Computed values

Formula & Case & Functional & Remark & log10 of the reaction rate per bond in s⁻¹ at 400 °C, in equilibrium with the gas at 1 bar & log10 of the reaction rate per bond in s⁻¹ at 900 °C, in equilibrium with the gas at 1 bar \\
\hline
ZrSiO$_4$ glass & reaction Si-O + H2O → Si-OH + H-O of one molecule with one Si-O bond, for cleavage of one typical 1.58 Å bond between the Si under attack (bound to 4 O) and the departing O (bound to 1 Si and 1 Zr, bond angle 140°) & transition-state theory on r²SCAN+rVV10 & not checked against measurements; a learned potential made the glass; other bonds change too; the search is unsure in glasses with a metal; the attacked bond doesn't fully break; no tunnelling or back reaction & -3.5 & 0.1 \\